DFT results

## Ba7MgMn4Fe4O24 (Cm), (110) surface
r2SCAN results
specific surface energy: 1.0 J m⁻²

## LaNi2Cu2Al (Cmmm), (110) surface, no spin
r2SCAN results
specific surface energy: 1.4 J m⁻²